DFT results

We ran r2SCAN+D3(BJ) on AlSe (P$\bar{6}$m2) and found that its cell length a is 3.741 Å and its cell length c is 16.41 Å. We ran r2SCAN+D3(BJ) on Bi$_3$SbS$_2$Te$_2$Se$_2$ (Cm) and found that its V/N is 30 Å³ per atom. We ran LDA on Cs$_2$NO$_8$I (I$\bar{4}$m2) and found that its V/N is 18 Å³ per atom. When AlB$_2$N$_3$ (Cm) is calculated with GGA-PBE, the calculated energy gap is 1.1 eV. When CuPt-ordered InAlP$_2$ is calculated with PET-OMat-S+D3(BJ) (machine-learned potential), the highest Γ-point phonon frequency of the simulation cell is 424.1 cm-1. We ran GGA-PBEsol on a neutral O interstitial in rutile RhO$_2$ (cell size N$_{atoms}$ = 24) and found that its average DOS within approximately ±0.4 eV of the Fermi level is 0.546 states/eV per atom. We ran SevenNet-0 (machine-learned potential) on a neutral Ge vacancy (site 1 of 2) in Ge3Si3N8 (C2) (28-atom cell, from the pure elements) and found that its formation energy is 8.3 eV. We ran PBE+D3(BJ) on a two-dimensional structure of W$_2$MoS$_6$ (Cm) (number of layers: 1) and found that its ionisation energy is 5.7 eV.